DFT results

r2SCAN meta-GGA predicts that YSc2Cu2 (space group Cmcm, no. 63) has a density ρ of 5.08 g/cm^3.
r2SCAN meta-GGA predicts that La2TiNbN5 (space group Cmc21, no. 36) has a density ρ of 6.46 g/cm^3.
r2SCAN meta-GGA gives Ba6Co2ON6 (space group R-3) a density ρ of 5.54 g/cm^3.
r2SCAN meta-GGA gives Sr2HfO4 (space group I41/acd, no. 142) a density ρ of 6.54 g/cm^3.